Computed values

| compound | space group | functional | result |
|---|---|---|---|
| Si4Y3Zn4 | Immm | r²SCAN | interband imaginary permittivity ε″ at 0.5 eV 18; interband imaginary permittivity ε″ at 0.75 eV 14; interband imaginary permittivity ε″ at 1 eV 19; interband imaginary permittivity ε″ at 1.25 eV 24; interband imaginary permittivity ε″ at 1.5 eV 27; interband imaginary permittivity ε″ at 2 eV 20 |
| AgSi4Sr2Zn3 | P-4m2 | r²SCAN | R at λ = 450 nm 51 %; R at λ = 550 nm 44 %; R at λ = 633 nm 47 %; R at λ = 650 nm 48 % |
| CsRb2IrH6 | Fm-3m | HSE | theoretical band gap 4.61 eV |
| Cl6In2LaLi | C2/m | r²SCAN+rVV10 | Cl 3p electron count per atom (filled states) 5.5; centroid of the occupied Cl 3p PDOS (E_VBM = 0) -2.31 eV |
| Fe5Ga7Y | Imm2 | r²SCAN | saturation magnetization 0.71 T; spin polarisation P(EF) -29 % |
| CoMgZn | Imma | r²SCAN | theoretical band gap 0.00 eV |
| CGaY3 | Imma | r²SCAN | reflectance dip wavelength 530 nm; dip reflectance 41 % |
| In5TaTi6 | Cmmm | r²SCAN | net magnetization 0.00 μB/atom |